DFT results

With r²SCAN, we obtain for tetragonal LiUN2 [I41/amd, tetragonal] a compression modulus of 162 GPa.
With r2SCAN+rVV10, we obtain for the (10-11) surface of trigonal LiGaGeSi4As2 [P3m1, trigonal] a specific surface energy of 1.05 J m⁻².
With an independent-particle absorption spectrum (r2SCAN, shifted to HSE06's gap), we obtain for trigonal LaZn2NbN4 [P3121, trigonal] a calculated energy of the absorption threshold above the fundamental gap of 0.44 eV, a birefringence at 589 nm of 0.009 and an index of refraction n for 589 nm light of 2.76.
Calculations on monoclinic Ni5Al6O14 [C2/m, monoclinic] (temperature: 300) with Boltzmann equation in r2SCAN yield an average phonon linewidth-to-frequency ratio at 300 K from the Boltzmann transport equation with r2SCAN of 1.12 % and a r2SCAN BTE coherent share of κ_lat at 300 K of 4.15 %.
Calculations on hexagonal Ba3MgTe2S3 [P63/m, hexagonal] (temperature: 600, bands: hse06) with Boltzmann transport with scattering in proportion to the density of states (r2SCAN's bands fitted to HSE06's, with spin-orbit coupling) yield a thermoelectric power of the undoped compound at 600 K, with relaxation time inversely proportional to the density of states of -586 μV/K.
With r2SCAN+rVV10, we obtain for Hf2Ta2C3Se2 [P-3m1] a calculated energy gap of 0.00 eV.
With r2SCAN+U, we obtain for tetragonal CoNb2O6 [P42/mnm, tetragonal] a lowest Γ-point optical vibrational wavenumber of -96 1/cm.
With r²SCAN, we obtain for the (011) surface of orthorhombic Be2GeO4 [Pnma, orthorhombic] a specific surface energy of 1.00 J m⁻².
With r²SCAN, we obtain for Mn3SbN [P-4m2] a net magnetic moment μ of 0.00 μB/atom.
Calculations on Mn2Ge3O8 [C2/m] with r2SCAN+U yield a calculated energy gap of 2.29 eV.
With r²SCAN, we obtain for trigonal ScBe2C2 [P-3m1, trigonal] a volumetric mass density of 3.17 g/cm³, a decomposition energy ΔEd (compound minus competing phases) of 111 meV atom⁻¹, a cohesion energy of 5.71 eV per atom and a density of states at the Fermi energy of 0.35 per eV per atom.
Calculations on CuNi6O12 [I-4m2] with r²SCAN yield a volumetric mass density of 5.35 g/cm³, a decomposition energy ΔEd (compound minus competing phases) of 20 meV atom⁻¹, a cohesion energy of 4.38 eV per atom and a density of states at the Fermi energy of 0.29 per eV per atom.
Calculations on monoclinic Al8Ti8Ta5Nb3O48 [Cm, monoclinic] with Meep, on r2SCAN with the gap of HSE06 yield a wire-grid polarizer extinction ratio at 193 nm of 48.6 dB and a transmission of the wire grid at 193 nm of 27 %.
With r²SCAN, we obtain for the (101) surface of GeSi2O6 [C2/c] a specific surface energy of 1.07 J m⁻².
With optB86b-vdW, we obtain for rhombohedral (NH4)2Pb2BiTe3F3 [R3m, rhombohedral] a volumetric mass density of 5.45 g/cm³ and a decomposition energy ΔEd (compound minus competing phases) of 39 meV atom⁻¹.
With HSE06, we obtain for delafossite CuScO2 [R-3m] a wavenumber of the most intense Raman band calculated with HSE06 of 390 1/cm, a HSE06 Raman efficiency of the most intense line above 50 cm⁻¹ of 101.2 10⁻⁹ per cm and steradian, a HSE06-calculated total Raman efficiency S_tot for shifts above 50 cm⁻¹ without LO lines of 118.2 10⁻⁹ per cm and steradian, an area of the most intense Raman band as a percentage of the total spectral area (HSE06) of 86 % and a highest Γ-point phonon frequency without LO–TO splitting (HSE06) of 701 1/cm.
With r²SCAN, we obtain for the (01-18) surface of TaC [R-3m] an E_vac − EF of 4.23 eV. Measurements on TaC (Fm-3m) find a work function of 3.8 eV.
Calculations on triclinic TlBaLaSc2Se2S4 [P-1, triclinic] with r²SCAN yield a calculated energy gap of 1.69 eV.
With r²SCAN, we obtain for orthorhombic Cr3Al2Ge4 [Pmmn, orthorhombic] an enthalpy of formation of -0.03 eV per atom.
Calculations on orthorhombic TlSbS4 [Pcca, orthorhombic] with r2SCAN+rVV10 yield a volumetric mass density of 5.11 g/cm³, a decomposition energy ΔEd (compound minus competing phases) of 55 meV atom⁻¹ and a cohesion energy of 3.11 eV per atom.
With r²SCAN, we obtain for the (131) surface of orthorhombic ScTi2Ru3 [Cmmm, orthorhombic] an E_vac − EF of 4.26 eV.
With r²SCAN, we obtain for the (111) surface of tetragonal CeV4O12 [P4/nbm, tetragonal] a specific surface energy of 0.36 J m⁻².
Calculations on tetragonal Mg23Sb3N3 [P4mm, tetragonal] with r²SCAN yield a volume per atom of 19.2 Å³/atom.
With r²SCAN, we obtain for orthorhombic NiBe3 [Immm, orthorhombic] a volume per atom of 8.3 Å³/atom.
Calculations on tetragonal MgCdTe2 [I-42d, tetragonal] with r2SCAN+rVV10 yield a volumetric mass density of 4.79 g/cm³, a decomposition energy ΔEd (compound minus competing phases) of 3 meV atom⁻¹ and a cohesion energy of 2.81 eV per atom.
Calculations on orthorhombic Ni2RhIr2 [Cmcm, orthorhombic] with r2SCAN+rVV10 yield a net magnetic moment μ of 0.00 μB/atom.
With r²SCAN, we obtain for rhombohedral AuRhO2 [R-3m, rhombohedral] a net magnetic moment μ of 0.00 μB/atom.
With r²SCAN, we obtain for hexagonal LiPd2Ag2 [P63/mmc, hexagonal] (spin-orbit: if heavy) a minimum eigenvalue of the electron-phonon resistivity tensor ρe-ph at 300 K of 2.97 uOhm cm, a resistivity anisotropy ρ_max/ρ_min of 2.68, a phonon-limited resistivity at 77 K from the Ziman formula (r2SCAN, including any spin-orbit correction) of 0.64 uOhm cm, a r2SCAN phonon-limited temperature coefficient of resistivity α at 300 K with any correction for spin-orbit coupling of 0.359 % per K, a τ_Drude (300 K, r2SCAN, SOC-corrected where applicable) of 33.2 fs and a Drude plasma frequency from r2SCAN, SOC-corrected where applicable of 6.27 eV.
Calculations on tetragonal InGaPb2 [P4/nmm, tetragonal] with a learned potential, harmonic, on a structure that the potential relaxed and DFT didn't yield a frequency of the softest zone-centre optic mode with a machine-learning interatomic potential (negative when imaginary) of 17 1/cm, an ω_max(Γ) (MLIP, no LO-TO splitting) of 120 1/cm, a minimum phonon frequency over cell-doubling q-points with a machine-learned interatomic potential (negative values denote imaginary frequencies) of 10 1/cm, a frequency of the most unstable phonon mode with a machine-learned interatomic potential (negative, or 0 if all modes are stable) of 0 1/cm, a MLIP maximum phonon frequency of 137 1/cm and an average vibrational frequency calculated with a machine-learned force field of 60 1/cm.
Calculations on orthorhombic CsAl(CN2)2 [Fdd2, orthorhombic] with r²SCAN yield a calculated energy gap of 4.23 eV.
With r²SCAN, we obtain for cubic NbRu3C [Pm-3m, cubic] a volume per atom of 13.1 Å³/atom.
Calculations on rhombohedral Ga3Rh5O12 [R3, rhombohedral] with r²SCAN yield a compression modulus of 241 GPa.